DFT results

Compound & System & Functional & Remark & Result \\
\hline
gas-phase reaction H2O + cyclo[CH2SiH2CH2SiH2] → CH3SiH2CH2SiH2OH & second reactant: a molecular model of a carbosilane ring of two Si; surface modeled: a low-k organosilicate & PBE0-D3(BJ)//ωB97X-D3(BJ) & not checked against measurements & reaction enthalpy at 298 K -165.6 kJ/mol \\
gas-phase reaction GeMe3(NEt2) → GeMe3(NHEt) + C2H4 & - & ωB97M-V//PBE0-D3(BJ) & not checked against measurements & reaction enthalpy at 298 K 73.3 kJ/mol; Gibbs energy of reaction at 298 K and 1 bar 22 kJ/mol; Gibbs energy of reaction at 500 K and 1 bar -13 kJ/mol; Gibbs energy of reaction at 700 K and 1 bar -47 kJ/mol \\
gas-phase reaction MoO2I2 → MoOI2 + O & - & optB88-vdW//PBE0-D3(BJ) & not checked against measurements & reaction enthalpy at 298 K 659.7 kJ/mol \\
gas-phase reaction SiH(NMe2)3 → Si(NMe2)2 + HNMe2 & - & CCSD(T)//PBE0-D3(BJ) & not checked against measurements & reaction enthalpy at 298 K 196.5 kJ/mol \\
gas-phase reaction SiH3(NiPr2) + HF → SiH2F(NiPr2) + H2 & - & PBE0-D3(BJ) & - & reaction enthalpy at 298 K -135.0 kJ/mol; reaction entropy at 298 K and 1 bar -31 J/(mol K) \\
metathesis reaction TaCl5 + SiH2I2 → TaCl4I + SiH2ClI in the gas phase & - & ωB97M-V//ωB97X-D3(BJ) & not checked against measurements & reaction enthalpy at 298 K 1.6 kJ/mol; Gibbs energy of reaction at 100 °C and 1 bar -3.5 kJ/mol; Gibbs energy of reaction at 200 °C and 1 bar -4.9 kJ/mol; Gibbs energy of reaction at 300 °C and 1 bar -6.2 kJ/mol; Gibbs energy of reaction at 400 °C and 1 bar -7.5 kJ/mol \\
gas-phase reaction Al(acac)I2 → Al(CH3)I2 + CH3C(O)CHCO & acac: acetylacetonate & optB88-vdW//PBE0-D3(BJ) & not checked against measurements & reaction enthalpy at 298 K 335.0 kJ/mol \\
the gas-phase reaction RhCl(cod) + SiH4 → RhH(cod) + SiH3Cl & cod: 1,5-cyclooctadiene & PBE0-D3(BJ) & not checked against measurements & reaction enthalpy at 298 K 54.6 kJ/mol; reaction entropy at 298 K and 1 bar 16 J/(mol K) \\
the gas-phase reaction Al(CH3CH(CH3)O)Cl2 → AlCl2 + CH3CH(CH3)O & - & PBE0-D3(BJ) & not checked against measurements & reaction enthalpy at 298 K 447.7 kJ/mol; reaction entropy at 298 K and 1 bar 183 J/(mol K) \\
gas-phase reaction PH2(OEt) → PH + EtOH & - & r2SCAN-D4//PBE0-D3(BJ) & not checked against measurements & reaction enthalpy at 298 K 214.0 kJ/mol \\
gas-phase reaction WO3 → WO2 + O & - & r2SCAN-D4//PBE0-D3(BJ) & not checked against measurements & reaction enthalpy at 298 K 611.2 kJ/mol \\
metathesis reaction Pt(CH3)2(CO)2 + AlCl3 → Pt(CH3)Cl(CO)2 + Al(CH3)Cl2 in the gas phase & - & r2SCAN-D4//ωB97X-D3(BJ) & not checked against measurements & reaction enthalpy at 298 K 37.4 kJ/mol \\
gas-phase reaction AlCl2(OEt) → AlHCl2 + MeCHO & - & CCSD(T)//PBE0-D3(BJ) & not checked against measurements & reaction enthalpy at 298 K 192.4 kJ/mol \\
gas-phase reaction MoOF4 + NH3 → MoOF3(NH2) + HF & - & CCSD(T)//PBE0-D3(BJ) & not checked against measurements & reaction enthalpy at 298 K 38.6 kJ/mol \\
gas-phase reaction Al(CH3CH(CH2)CH3)2(N(CH3)2) → Al(CH3CH(CH2)CH3)(CH3CHCH2)(N(CH3)2) + CH3 & - & CCSD(T)//PBE0-D3(BJ) & not checked against measurements & reaction enthalpy at 298 K 337.1 kJ/mol \\
metathesis reaction NbI5 + AlH(CH3)2 → NbHI4 + Al(CH3)2I in the gas phase & - & PBE0-D3(BJ)//ωB97X-D3(BJ) & not checked against measurements & reaction enthalpy at 298 K -78.1 kJ/mol \\
the gas-phase oxidative addition Ru(Me-amd)2(CO) + HCl → RuH(Me-amd)2Cl(CO) & Me-amd: N,N'-dimethylacetamidinate & PW6B95-D3(BJ)//ωB97X-D3(BJ) & the same calculation in ωB97M-V missed its lab check on transition metals' reaction enthalpies; a species has a lower, rearranged form & reaction enthalpy at 298 K -59.2 kJ/mol \\
the gas-phase reaction CH3CHCHN(CH3)CH3 → CH3N(CH3)CHCHCH2 + H & - & CCSD(T)//PBE0-D3(BJ) & not checked against measurements & reaction enthalpy at 298 K 355.0 kJ/mol \\
the gas-phase reaction WCl6 + H2O → WCl5(OH) + HCl & - & ωB97M-V//PBE0-D3(BJ) & not checked against measurements & reaction enthalpy at 298 K -17.4 kJ/mol; Gibbs energy of reaction at 298 K and 1 bar -25 kJ/mol; Gibbs energy of reaction at 500 K and 1 bar -30 kJ/mol; Gibbs energy of reaction at 700 K and 1 bar -35 kJ/mol \\
the gas-phase ligand exchange PtF6 + AlH(CH3)2 → PtHF5 + Al(CH3)2F & - & CCSD(T)//ωB97X-D3(BJ) & not checked against measurements; a large T1 diagnostic; a species has a lower, rearranged form; strong spin-orbit coupling is left out & reaction enthalpy at 298 K -288.1 kJ/mol \\
metathesis reaction CrO2Cl2 + Al(CH3)3 → CrO2(CH3)Cl + Al(CH3)2Cl in the gas phase & - & PBE0-D3(BJ)//ωB97X-D3(BJ) & not checked against measurements; a species has a lower, rearranged form & reaction enthalpy at 298 K -87.7 kJ/mol \\
gas-phase reaction SiMe3(NMe2) + HF → SiMe3F + HNMe2 & - & ωB97M(2)//PBE0-D3(BJ) & not checked against measurements & reaction enthalpy at 298 K -94.0 kJ/mol \\
bimolecular gas-phase insertion step SiCl2 + MoF6 → Mo(SiCl2F)F5 & - & PBE0-D3(BJ)//ωB97X-D3(BJ) & the same calculation in ωB97M-V missed its lab check on transition metals' reaction enthalpies; a species has a lower, rearranged form & reaction enthalpy at 298 K -190.0 kJ/mol \\
gas-phase reaction CH3CCCCH → CH2CCCCH + H & - & ωB97M(2)//PBE0-D3(BJ) & - & reaction enthalpy at 298 K 376.1 kJ/mol \\